| Compound | Space group | System | Theory | Remark | Result |
|---|---|---|---|---|---|
| TaB | Cmcm | - | PW91 | - | DOS within ~0.2 eV of EF 0.207 states/eV per atom; Fermi-surface average of vF 6.607 10⁵ m/s |
| TiSiC | I-4m2 | - | PBEsol | - | DOS within ~0.2 eV of EF 0.562 states/eV per atom; Drude plasma energy ħω_p averaged over directions 2.895 eV; ħω_p,ab 2.779 eV; free-carrier plasma energy in the c direction 3.115 eV; ⟨ρλ⟩ (orientational average) 15.16 10⁻¹⁶ Ω m²; ρλ figure of merit for basal-plane transport 15.85 10⁻¹⁶ Ω m² |
| L11 PtCu | - | uniaxially strained by +3% along [0001] | PBE | doubtful | DOS within ~0.2 eV of EF 0.427 states/eV per atom; longitudinal stress in uniaxial tension (+) or compression (−) 6.858 GPa |
| Ru₂RhPt | I4/mmm | - | r2SCAN | - | DOS within ~0.2 eV of EF 1.182 states/eV per atom; Fermi-surface average of vF 5.067 10⁵ m/s; shear modulus (VRH average) 183.2 GPa; Young's modulus (Voigt–Reuss–Hill average) 458.8 GPa; elastic stiffness coefficient c11 504.9 GPa; elastic stiffness coefficient c12 209.6 GPa |